Compound; Space group; Case; Theory; Remark; Result
orthorhombic Ca2SnO4 (dicalcium stannate); Pbam, #55; +3% (001) biaxial strain; PET-MAD-S 1.6 (machine-learned potential); without LO-TO splitting; highest phonon wavenumber at q = 0 (without LO–TO splitting) 579 1/cm
monoclinic Ge3Te8Ti; P2, #3; -; DFT (PBEsol); -; formation energy from the elements -0.10 eV/atom